partially Cl-substituted Ge(110):H (one H per top Ge atom, 8.8 H nm⁻² exchanged for Cl), reaction H(surface) + HCl(g) → Cl(surface) + H2(g), surface unit cell of 1.36 nm²
functional: r²SCAN+rVV10
remark: this method missed its lab check on metals
mean ΔE_rxn from zero up to this coverage: -0.49 eV
mean ΔE_rxn from 6.6 nm⁻² up to this coverage: -0.21 eV

F-covered GaN(10-10) at a coverage of 8.1 F atoms/nm², starting from the clean surface, reaction 1/2 F2(g) → F(surface), surface unit cell of 0.99 nm²
functional: rev-vdW-DF2//r²SCAN+rVV10
remark: not checked against measurements; a rebuilt layer, which a real surface needn't reach
mean ΔE_rxn from zero up to this coverage: -3.36 eV
mean ΔE_rxn from 6.1 nm⁻² up to this coverage: -3.75 eV

initially clean, unterminated 4H-SiC(11-20) after adsorbing 18.6 nm⁻² of Cl, reaction 1/2 Cl2(g) → Cl(surface), surface unit cell of 1.07 nm²
functional: RPBE//r²SCAN+rVV10
remark: r2SCAN+rVV10 missed its lab check on metals; a rebuilt layer, which a real surface needn't reach
mean ΔE_rxn from zero up to this coverage: -1.09 eV
mean ΔE_rxn from 14.9 nm⁻² up to this coverage: 0.23 eV